With AM05, we obtain for substitutional tellurium on the sulfur site (site 2 of 2) in ordered Hf0.5Zr1.5S3 in C2/m, #12 (1 in 18) (remark: doubtful: the cells may differ in a second way, such as a distortion that only some of them made, so their differences needn't come from the stated change) a density of states within about 0.4 eV of the Fermi level of 0.356 states/eV per atom.
With r2SCAN+SOC, we obtain for substitutional indium on the silver site in AgCuAl3 in P-3m1, #164 (1 in 8) a density of states within about 0.4 eV of the Fermi level of 0.294 states/eV per atom.
With HSE12, we obtain for substitutional hafnium on the niobium site in TiNb2Mo3 in P4/mmm, #123 (1 in 8) a density of states within about 0.4 eV of the Fermi level of 0.912 states/eV per atom.
Calculations on Pt3AgCu8 in Pmmm with optPBE-vdW yield a density of states within about 0.4 eV of the Fermi level of 0.430 states/eV per atom.
Calculations on a neutral vacancy on the scandium sublattice (6-fold site) in Sc6InS4 in P21/m, #11 (44-atom cell) with DFT (r2SCAN) yield a density of states within about 0.4 eV of the Fermi level of 0.517 states/eV per atom.
With SG4, we obtain for a neutral vacancy on the silver sublattice (site 5 of 7) in Ag14GaSn in Amm2, #38 (32-atom cell) a density of states within about 0.4 eV of the Fermi level of 0.306 states/eV per atom.
Calculations on a neutral magnesium-on-palladium antisite defect (6-fold site) in MgZrPd in P31m, #157 (27-atom cell) with DFT-PBEsol (remark: doubtful: the average over energy may be far from the value at the Fermi level itself, and can even change the other way) yield a density of states within about 0.4 eV of the Fermi level of 0.866 states/eV per atom.
With hybrid DFT (HSE06), we obtain for a neutral Zr vacancy in ZrNbGe2Sb2 in P4mm (24-atom cell) a density of states within about 0.4 eV of the Fermi level of 0.297 states/eV per atom.